Calculated properties

compound	symmetry	system	measured	theory	remark	result
cubic Mg2PdAg	No. 225	-	-	r2SCAN	-	net magnetic moment μ 0.0 μB per atom
tetragonal LaZn2Si2	No. 139	-	-	PBEsol	-	ρ 5.99 g/cm^3; density of states at the Fermi energy 0.37 per eV per atom
trigonal Li5NCl2	No. 164	-	-	r2SCAN, of the electrons alone, at long wavelengths	-	refractive index n 1.835; refractive index anisotropy (Δn) 0.026
cubic Zr2CdTe	No. 225	-	-	r2SCAN+rVV10, for the best-conducting or the mean polarisation	-	lowest plasmon energy (best-conducting or mean polarization) 16.96 eV
triclinic Nb2Sb3O8(BO3)	No. 2	-	-	r2SCAN	-	formation energy -2.2 eV atom⁻¹
cubic Mg4RhPd3	No. 229	-	-	r2SCAN	-	r2SCAN electron-phonon resistivity at 300 K in the lowest-resistivity direction 5.01 μΩ cm; ratio of the largest to the smallest principal resistivity calculated with r2SCAN 1; electrical resistivity due to phonon scattering at 77 K, calculated with Ziman's formula and the r2SCAN functional 0.77 μΩ cm; phonon-limited (1/ρ)(dρ/dT) at T = 300 K from r2SCAN 0.37 % per K; electron transport lifetime τ_tr at 300 K (Drude model, r2SCAN) 39.1 fs; plasma energy ħω_p (r2SCAN) 5.00 eV
tetragonal LiTiNS	No. 129	ISPIN = 1	-	r2SCAN	-	formation energy -1.6 eV atom⁻¹
monoclinic Na2(NO2)(NO3)	No. 5	-	-	PBEsol	-	ρ 2.16 g/cm^3
monoclinic Ga2TeS2	No. 9	-	-	r2SCAN+rVV10	-	computed band gap 1.1 eV
orthorhombic yttrium barium copper oxide (Ba2YCu3O7)	No. 47	-	plasma energy 3.1 eV (300 K, optical reflectance and EELS)	r2SCAN, from the Fermi surface	-	average Drude plasma frequency 2.26 eV
tetragonal PrPaB4C4	No. 83	-	-	r2SCAN	4f moments left out; the magnetic order is undecided	largest atomic magnetic moment 0.68 μB; magnetisation μ_0M 0.10 T; unsigned degree of spin polarisation at E_F 11 %; energy gain of the FM state over the most stable alternative spin configuration -3 meV per magnetic atom
rhombohedral RbNi2Se3	No. 166	-	-	r2SCAN	-	formation energy -0.6 eV atom⁻¹